First-principles data

compound; system; theory; remark; stable charge with the Fermi level at the VBM of amorphous Si3N4 [e]; stable charge with the Fermi level at the CBM of amorphous Si3N4 [e]
DB_N (Si–N–Si site) in the vicinity of the SiO2-on-Si3N4 interface; 3.7 angstroms inside the Si3N4 (amorphous) from interface 2; HSE06 hybrid DFT; "one site in one model; shallow levels aren't counted; the defect moves or rebonds away from this site"; 2; -1